Simulation summary

At the r2SCAN with spin–orbit coupling level, holes in In2GeSe in I-42d (remark: The undoped crystal's own electrons and holes change the coefficient by 10 μV/K or more up to 10¹⁸ per cm³ at 300 K, up to 10¹⁹ at 600 K and up to 10²⁰ at 900 K, and the second set's often at heavier doping and lower temperature too. Those values, of which some even have their sign reversed, hang on the gap, and on giving electrons and holes the same relaxation time. r2SCAN usually makes a gap too narrow. HSE06 gives these bands a gap of 0.43 eV) shows a Seebeck coefficient at 300 K (doping 1e+18 per cm³) of 416 μV/K, a Seebeck coefficient at 300 K (doping 1e+19 per cm³) of 352 μV/K, a Seebeck coefficient at 300 K (doping 1e+20 per cm³) of 185 μV/K and a Seebeck coefficient at 300 K (doping 1e+21 per cm³) of 64 μV/K.